DFT results

Q: What does GGA-PBEsol give for tetragonal Ge2Si in I-4m2 ((110) plane strained biaxially by -1%)?
A: The hole effective mass mh* harmonically averaged over directions is 0.115 m_e, the E_strain is 2.037 meV per atom and the average in-plane stress (σxx + σyy)/2 (tensile > 0) is -1.480 GPa.

Q: What does GGA-PBE give for GeSiS4 in I-4 (+1.2% uniaxial strain along [110]) (remark: doubtful)?
A: The hole effective mass mh* harmonically averaged over directions is 1.333 m_e.

Task: estimate the r²SCAN result for CsLiTa2O6 in Fm-3m (remark: doubtful).
Answer: hole effective mass mh* harmonically averaged over directions 1.547 m_e

Q: What does r²SCAN give for monoclinic Al8As7Sb in Pm (under uniaxial strain of -2.4% in the [010] direction) (remark: doubtful)?
A: The hole effective mass mh* harmonically averaged over directions is 0.327 m_e.

Q: What does PBE+D3 give for monoclinic Cd4S3Se in Pm?
A: The hole effective mass mh* harmonically averaged over directions is 0.301 m_e.

Task: estimate the rev-vdW-DF2 result for monoclinic WMo3O12 in Pm ((001) plane strained biaxially by -1%).
Answer: hole effective mass mh* harmonically averaged over directions 1.756 m_e, E_strain 2.257 meV per atom and average in-plane stress (σxx + σyy)/2 (tensile > 0) -2.786 GPa

Task: estimate the GGA-PBEsol result for cubic PbMgFeH6 in F-43m (external pressure of 8 GPa) (remark: doubtful).
Answer: hole effective mass mh* harmonically averaged over directions 1.881 m_e

Q: What does RPBE give for cubic potassium hexachlorostannate(IV) in Fm-3m (external pressure of 1 GPa) (remark: doubtful)?
A: The hole effective mass mh* harmonically averaged over directions is 1.311 m_e.

Q: What does rev-vdW-DF2 give for Pb3ZnSSe3 in R3m?
A: The hole effective mass mh* harmonically averaged over directions is 0.547 m_e, the single-crystal elastic constant C11 is 40.61 GPa, the single-crystal elastic constant C12 is 21.81 GPa, the single-crystal elastic constant C13 is 21.64 GPa and the single-crystal elastic constant C33 is 70.22 GPa.

Task: estimate the r²SCAN result for orthorhombic K2CuSb in Cmcm ((001) plane strained biaxially by -2%).
Answer: hole effective mass mh* harmonically averaged over directions 1.339 m_e, E_strain 3.290 meV per atom and average in-plane stress (σxx + σyy)/2 (tensile > 0) -0.766 GPa

Task: estimate the GGA-PBEsol result for rhombohedral Li2TaNbO6 in R-3 ((0001) plane strained biaxially by +1.6%).
Answer: hole effective mass mh* harmonically averaged over directions 1.775 m_e, E_strain 3.675 meV per atom and average in-plane stress (σxx + σyy)/2 (tensile > 0) 3.770 GPa

Q: What does AM05 give for trigonal CsLiSO in P3m1 (in the RbLiSO lattice) (remark: doubtful)?
A: The hole effective mass mh* harmonically averaged over directions is 4.361 m_e.

Q: What does GGA-PBE give for tetragonal Sr2ZrSnO6 in I4/m (external pressure of 6 GPa) (remark: doubtful)?
A: The hole effective mass mh* harmonically averaged over directions is 2.470 m_e.

Task: estimate the DFT-LDA result for tetragonal Sr2HfZrO6 in I4/m (remark: doubtful).
Answer: hole effective mass mh* harmonically averaged over directions 2.224 m_e

Q: What does r²SCAN give for GaB3N2As2 in Pmm2?
A: The hole effective mass mh* harmonically averaged over directions is 0.363 m_e.

Q: What does GGA-PBE give for tetragonal zirconium titanate in P-4m2 (external pressure of 2 GPa) (remark: doubtful)?
A: The hole effective mass mh* harmonically averaged over directions is 1.191 m_e.

Q: What does GGA-PBEsol give for rhombohedral InAlO3 in R32 ((0001) plane strained biaxially by -0.5%) (remark: doubtful)?
A: The hole effective mass mh* harmonically averaged over directions is 1.735 m_e.

Q: What does rSCAN give for Ag3ScF2Cl4 in I4/mmm?
A: The hole effective mass mh* harmonically averaged over directions is 2.117 m_e.

Task: estimate the GGA-PBE result for orthorhombic lanthanum tantalate (remark: doubtful).
Answer: hole effective mass mh* harmonically averaged over directions 2.774 m_e

Task: estimate the GGA-PBEsol result for InGa4P3As2 in R3m (+2% biaxial strain in the (10-10) plane, other dimensions held).
Answer: hole effective mass mh* harmonically averaged over directions 0.101 m_e, E_strain 9.166 meV per atom and average in-plane stress (σxx + σyy)/2 (tensile > 0) 3.312 GPa

Task: estimate the GGA-PBEsol result for orthorhombic YSc2InN4 in Pmm2 (biaxially strained by +2% in the (001) plane, cell otherwise fixed).
Answer: hole effective mass mh* harmonically averaged over directions 0.363 m_e, E_strain 13.27 meV per atom and average in-plane stress (σxx + σyy)/2 (tensile > 0) 8.501 GPa

Q: What does MS2 give for monoclinic SnSiO4 in C2 (under uniaxial strain of +3% in the [001] direction) (remark: doubtful)?
A: The hole effective mass mh* harmonically averaged over directions is 6.268 m_e.

Task: estimate the PW91 result for InGa2N3 in Cm (-2% uniaxial strain along [010]) (remark: doubtful).
Answer: hole effective mass mh* harmonically averaged over directions 0.185 m_e

Q: What does revPBE give for tetragonal potassium hexachloroniobate(V) in I-4m2 (remark: doubtful)?
A: The hole effective mass mh* harmonically averaged over directions is 1.674 m_e.